| Compound | Case | Functional | Remark | Absorption energy (F taken from gaseous HF minus ½ H2, negative if exothermic) [eV] |
|---|---|---|---|---|
| subsurface interstitial F under the Ni-terminated δ-Ni2Si(100) surface | axes b < a < c, 1.9 F atoms/nm², most stable site 2.15 to 4.3 Å deep | RPBE on rescaled rev-vdW-DF2 geometries | the same calculation in rev-vdW-DF2 missed its lab check on pure metals; the clean slab may be magnetic; metastable, as a structure with a displaced host atom lies lower | 3.69 |